Calculated properties

tetragonal Al2Cu (I4/mcm, #140), Ar_i diffusion, at the highest saddle for diffusion along [001], Ar next to 8 Al, host Al displaced off the lattice sites by r2SCAN → vibrational energy ħω of Ar in the fixed host (lowest of three modes) 21 meV, vibrational energy ħω of Ar in the fixed host (middle of three modes) 27 meV, vibrational energy ħω of Ar in the fixed host (highest of three modes) 29 meV